Simulation summary

[PBEsol+DMFT] CrMoPt6 [No. 123], +1% (100) biaxial strain: max. long-lived d moment (PM state) = 3.967 μ_B, highest instantaneous on-site magnetic moment of the d electrons = 4.114 μ_B
[PBEsol+DMFT] CrFTe2 [No. 166]: max. long-lived d moment (PM state) = 3.128 μ_B, highest instantaneous on-site magnetic moment of the d electrons = 3.407 μ_B
[PBEsol+DMFT] Co4MnPb2Ti [No. 129], same cell size and shape as TiMnCo4Sn2: max. long-lived d moment (PM state) = 3.537 μ_B, highest instantaneous on-site magnetic moment of the d electrons = 3.687 μ_B
[PBEsol+DMFT] MnNi3Sc2 [No. 65]: max. long-lived d moment (PM state) = 3.427 μ_B, highest instantaneous on-site magnetic moment of the d electrons = 3.595 μ_B
[PBEsol+DMFT] SSe5Sn2V [No. 156]: max. long-lived d moment (PM state) = 1.251 μ_B, highest instantaneous on-site magnetic moment of the d electrons = 2.079 μ_B, mass enhancement m*/m = 2.000
[PBEsol+DMFT] SnMn2F6 [P-31m]: max. long-lived d moment (PM state) = 4.917 μ_B, highest instantaneous on-site magnetic moment of the d electrons = 4.925 μ_B
[PBEsol+DMFT] Mg2Mn2S3Se [No. 160], same cell size and shape as Mg2Cd2S3Se: max. long-lived d moment (PM state) = 4.824 μ_B, highest instantaneous on-site magnetic moment of the d electrons = 4.842 μ_B
[PBEsol+DMFT] AsNaRh [No. 198]: max. long-lived d moment (PM state) = 0.069 μ_B, highest instantaneous on-site magnetic moment of the d electrons = 1.149 μ_B, mass enhancement m*/m = 1.083
[PBEsol+DMFT] Al2InRu5 [No. 65], same cell size and shape as Ni5Al2In: max. long-lived d moment (PM state) = 0.310 μ_B, highest instantaneous on-site magnetic moment of the d electrons = 1.575 μ_B, mass enhancement m*/m = 1.262
[PBEsol+DMFT] FeNi4SnZn2 [No. 123], same cell size and shape as FeIr4Zn2Sn: max. long-lived d moment (PM state) = 2.691 μ_B, highest instantaneous on-site magnetic moment of the d electrons = 2.839 μ_B
[PBEsol+DMFT] La2NiSb [Pnma]: max. long-lived d moment (PM state) = 0.063 μ_B, highest instantaneous on-site magnetic moment of the d electrons = 1.024 μ_B, mass enhancement m*/m = 1.090
[PBEsol+DMFT] C3NbTaW [No. 156]: max. long-lived d moment (PM state) = 0.000 μ_B, highest instantaneous on-site magnetic moment of the d electrons = 1.655 μ_B, mass enhancement m*/m = 1.022